{"formula": "the 180° domain wall on (010) in polar orthorhombic (Pca21) ZrO2", "case": "with the tetragonal pattern reversed and the polar layers shifted by half a cell, strained across the polar axis by -1.5% along a and 0% along b", "xc": "LDA on r²SCAN+rVV10 geometries", "remark": "not checked against measurements", "domain wall energy [mJ/m²]": 193.3, "Em of the whole wall for one step, with O retained in its cation tetrahedron [mJ/m²]": 239.0}